{"compound": "zinc-blende InP", "space_group": "F-43m", "system": "vacancy of In next to a vacancy of P, charge +1, spin 1/2, about Cs symmetry, nucleus: P with 3 In at 2.55 to 2.56 Å, with the most spin", "method": "HSE06", "remark": "the isotropic part lacks core polarization", "isotropic ³¹P hyperfine coupling constant [MHz]": 288, "dipolar ³¹P hyperfine coupling T (A∥ = A_iso + 2T) [MHz]": 234}
{"compound": "hydroxylated (-111) surface of monoclinic ZrO2, with 4.5 bridging OH groups per nm²", "system": "reaction Mo(C6H6)2 → Mo(C6H6)* + C6H6, 1.33 nm² cell, gas at 10 Pa", "method": "transition-state theory on r2SCAN+rVV10", "remark": "this method missed its lab check on sticking probabilities; a lower path may exist; a structure isn't fully relaxed; from a constrained structure, not a true saddle; with estimated vibrations", "log10 of the site-normalized net reaction rate in s⁻¹ at 150 °C, with competing channels neglected": -18.0, "log10 of the site-normalized net reaction rate in s⁻¹ at 250 °C, with competing channels neglected": -14.6, "log10 of the site-normalized net reaction rate in s⁻¹ at 350 °C, with competing channels neglected": -12.3, "log10 of the site-normalized net reaction rate in s⁻¹ at 450 °C, with competing channels neglected": -10.6}
{"compound": "single Co adatom on freestanding single-layer h-BN with an B-centred tetravacancy (central B and its three neighbours removed)", "method": "r2SCAN+rVV10", "remark": "this method missed its lab check", "Eb at the lowest-energy site, relative to the free atom (positive = bound) [eV]": 3.07, "energy at the most stable site relative to bulk Co [eV]": 1.83, "energy at the most stable site relative to an adatom on the pristine sheet [eV]": -2.31}
{"compound": "amorphous Si3N4 with surface densities of 4.3 NH2 and 4.3 NH per nm²", "system": "inhibitor layer of benzoic acid (bound by PhCOOH + NH2* → C7H5O2* + NH3), 1.16 nm² cell", "method": "optB88-vdW//r2SCAN+rVV10", "remark": "r2SCAN+rVV10 missed its lab check on layers' densities and losses; one patch of a glass that a learned potential made; the slab has a lower form", "ΔE_rxn per added molecule, 0 → 0.9 nm⁻² [eV]": -1.02, "ΔE_rxn per added molecule, 0.9 → 1.7 nm⁻² [eV]": -0.91, "ΔE_rxn per added molecule, 1.7 → 2.6 nm⁻² [eV]": -0.94, "ΔE_rxn per added molecule, 2.6 → 3.4 nm⁻² [eV]": -1.03, "ΔE_rxn per added molecule, 3.4 → 4.3 nm⁻² [eV]": -0.78}